First-principles data

We ran ωB97X-D3(BJ) on the gas-phase oxidative addition of H2S to MoCl4 to form MoH(SH)Cl4 (remark: a species has a lower, rearranged form; the bond is only partly broken in the product) and found that its r(S···H) in the product (cleaved bond) is 1.83 Å, its S–H Mayer bond order in the product (broken bond) is 0.24, its r(Mo–S) for the bond formed in the product is 2.34 Å, its Mayer bond order of the new Mo-S bond in the product is 1.17, its r(Mo–H) for the bond formed in the product is 1.64 Å and its Mayer bond order of the new Mo-H bond in the product is 0.68.

When the transition state of the gas-phase oxidative addition RhCp + H2S → RhHCp(SH) (singlet path) is calculated with ωB97X-D3(BJ) (remark: spin-contaminated), the breaking S–H bond length is 1.38 Å, the S-H Mayer bond order (breaking bond) is 0.85, the forming Rh–S bond length is 2.39 Å, the Rh–S Mayer bond order (forming bond) is 0.56, the forming Rh–H bond length is 2.13 Å and the Rh–H Mayer bond order (forming bond) is 0.11.

When the gas-phase oxidative addition Ru(cymene) + H2S → RuH(cymene)(SH) (cymene: p-cymene) is calculated with ωB97X-D3(BJ), the r(S···H) in the product (cleaved bond) is 2.66 Å, the S–H Mayer bond order in the product (broken bond) is 0.04, the r(Ru–S) for the bond formed in the product is 2.24 Å, the Mayer bond order of the new Ru-S bond in the product is 1.15, the r(Ru–H) for the bond formed in the product is 1.61 Å and the Mayer bond order of the new Ru-H bond in the product is 0.91.